DFT results

compound; space group; theory; hole mass (harmonic mean over directions) [m_e]
WMoS2Se2; P3m1; GFN1-xTB (tight binding); 0.661